{"compound": "tetragonal PtHgPb₄", "space_group": "#97", "system": "(100) surface, 7.6 Å film", "method": "DFT-r2SCAN", "work function φ [eV]": 3.87}
{"compound": "orthorhombic Al₂In₂PAs₃", "space_group": "#38", "method": "DFT (LDA)", "ΔE_f [eV/atom]": -0.36}